r2SCAN gives LiSrAs (#62) (at 600 K) a lattice thermal conductivity along the a axis of 1.1 W/m-K, a κ_lat (b axis) of 1.6 W/m-K and a κ_L along c of 0.94 W/m-K.
HSE06 predicts that β-copper diarsenate has a clamped-ion dielectric permittivity ε(∞) of 3.43, a n of 1.85, a Δn of 0.147, an optical reflectivity at photon energies below E_g of 0.089 and an electronic contribution to the polarizability of 14.5 Å³ per formula unit.